Calculated properties

| Crystal | Symmetry | observed | Theory | Remark | Result |
|---|---|---|---|---|---|
| Ga5Sb3Bi2 | R3m | - | GGA-PBE | doubtful | D(E) averaged from about 0.2 eV below to about 0.2 eV above EF 0.066 states/eV per atom |
| B2 RhFe | - | ordered moment 3.3 μB (CsCl type, for Fe, antiferromagnetic phase, neutron diffraction) | WC | - | D(E) averaged from about 0.2 eV below to about 0.2 eV above EF 0.947 states/eV per atom; mean Fermi velocity ⟨vF⟩ 3.049 10⁵ m/s; spin polarisation near the Fermi level -77.93 %; largest atomic spin magnetic moment 3.208 Bohr magnetons |